Calculated properties

compound & system & method & remark & effective activation Gibbs energy at 25 °C (maximum rise above the lowest preceding minimum, reactants included) [kJ mol⁻¹] \\
\hline
oxidation of the Ge–H bond in the Ge cluster model Ge(GeH3)F2-H by peracetic acid in aqueous solution & microsolvated by 3 additional waters, etchant at 1 mol L⁻¹, alternative to the lowest-energy path found, oxidation in a single step & LC-ωPBE-D3(BJ)/SMD//B3LYP-D4 & this method missed its lab check; ωB97M-V's barriers for Ge and SiGe are far above those from measured etch rates & 162.3 \\